- La₄Co₂Sn₅ (C2/m): LDA D(E) averaged from about 0.4 eV below to about 0.4 eV above E_F 0.830 states/eV per atom
- CsRbHOCl(010) surface (Cm), film 10.8 angstroms in thickness: r²SCAN conduction band minimum below the vacuum level 1.44 eV